Simulation summary

* pristine W(110), ordered monolayer of the thiol C10H5F17S (R-SH → RS* + ½ H2, R = 1H,1H,2H,2H-perfluorodecyl): BEEF-vdW on rev-vdW-DF2 geometries (remark: not checked against measurements; a small difference, which magnifies errors) ΔE per added molecule (2.36 → 2.83 molecules/nm², ΔE < 0 favorable) -2.8 eV, ΔE per added molecule (2.83 → 3.54 molecules/nm², ΔE < 0 favorable) -2.6 eV
* bare Cu(111), ordered monolayer of the carboxylic acid C13H10O2 (R-COOH → RCOO* + ½ H2, R = biphenyl-4-yl): r²SCAN+rVV10 on rev-vdW-DF2 geometries (remark: not checked against measurements; a small difference, which magnifies errors) ΔE per added molecule (3.64 → 4.55 molecules/nm², ΔE < 0 favorable) -1.8 eV, ΔE per added molecule (4.55 → 5.21 molecules/nm², ΔE < 0 favorable) -0.8 eV
* bare Mo(110) surface, inhibitor layer of octylphosphonic acid (bound by OctPO3H2 → PC8H18O3* + ½ H2), slab cell with a surface area of 1.54 nm²: rev-vdW-DF2//r²SCAN+rVV10 (remark: r2SCAN+rVV10 missed its lab check on layers' densities and losses; its electronic state is in doubt) reaction energy per molecule for raising the grafting density from 5.9 to 6.5 nm⁻² 7.34 eV